Computed values

HSE run on SrY2O4 (Cmcm), O vacancy, site 4c at 0 0.45 0.25 (remark: further charges may be stable) finished: (+1/+2) level relative to the valence band maximum = 2.94 eV, (+1/+2) level's depth below the conduction band minimum = 1.76 eV, (0/+1) level relative to the valence band maximum = 4.44 eV, donor ionization energy (0/+1) = 0.26 eV
r²SCAN run on LiYCu2P2 (P-3m1, #164), (01-11) face, terminated by half a layer of Li over Cu finished: E_surf = 0.87 J/m2
r²SCAN run on BiO2 (bismuth dioxide) (Pnna, #52), (010) face, terminated by half a layer of Bi over O finished: calculated surface band gap = 1.56 eV
RPA+ on HSE06's orbitals run on zinc blende boron nitride, Br_i diffusion, q=-1 (remark: this method missed its lab check) finished: 3D migration barrier = 4.06 eV
r²SCAN run on Ta2Mo2C3 (C2/m, #12), (201) face, terminated by Mo over C finished: work function Φ = 3.98 eV
r²SCAN run on pyrite-type zinc peroxide, neutral oxygen vacancy, O-rich finished: energy of formation = 0.64 eV
r2SCAN+rVV10 with HSE06 band edges run on Na3NdSc2Te6 (C2/m), Mg on Nd's site, in the growth that favours it most finished: defect formation energy of the +1 charge state for EF at the valence band edge = 0.87 eV, defect formation energy of the 0 charge state for EF at the valence band edge = 0.57 eV, defect formation energy of the -1 charge state for EF at the valence band edge = 0.59 eV
r2SCAN with HSE06 band edges run on tetragonal scheelite bismuth vanadate (I41/a, #88), oxygen-site chlorine, at the chemical potential limit most favorable to the defect finished: defect formation energy of the +1 charge state for EF at the valence band edge = -0.57 eV, defect formation energy of the 0 charge state for EF at the valence band edge = 1.66 eV
HSE run on 3R-molybdenum ditelluride, (0001) face, terminated by Te over Mo, from the bulk band edges finished: VBM depth below vacuum = 5.02 eV [experiment: MoTe2 (P63/mmc): ionisation energy = 4.9 eV ((0001) face, photoemission)]
r2SCAN with HSE06 band edges run on Cu3PS4 (copper thiophosphate) (Pmn21, #31), sulfur-site bromine, Wyckoff site 4b, x = 0.24, y = 0.67, z = 0.62 finished: unpaired electron number in the q = +1 state = 0.00, unpaired electron number in the q = 0 state = 1, unpaired electron number in the q = -1 state = 0.00
r2SCAN with HSE06 band edges run on AlTaO4 (aluminum tantalate) (C2/m, #12), aluminum-site magnesium finished: acceptor ionization energy (-1/0) = 1.23 eV, (-1/0) level's depth below the conduction band minimum = 4.51 eV
HSE run on SiP2O7 (silicon pyrophosphate) (P63/m, #176), silicon vacancy finished: (-4/-3) level relative to the valence band maximum = 4.41 eV, (-4/-3) level's depth below the conduction band minimum = 3.78 eV